Calculated properties

| Formula | System | Functional | Remark | Log10 of the net rate per site in s⁻¹, ignoring competing reactions (150 °C) | Log10 of the net rate per site in s⁻¹, ignoring competing reactions (250 °C) | Log10 of the net rate per site in s⁻¹, ignoring competing reactions (350 °C) | Log10 of the net rate per site in s⁻¹, ignoring competing reactions (450 °C) |
|---|---|---|---|---|---|---|---|
| bare molybdenum(110) | reaction C4H10N* → C4H9N + H* at a full inhibitor layer of butylamine (bound by BuNH2 → C4H10N* + ½ H2; 5.9 per nm²), 1.54 nm² surface unit cell | transition-state theory on rev-vdW-DF2//r2SCAN+rVV10 | r2SCAN+rVV10 missed its lab check on layers' densities and losses; a lower path may exist; the loss may only thin the layer | -3.4 | 1.0 | 3.9 | 6.0 |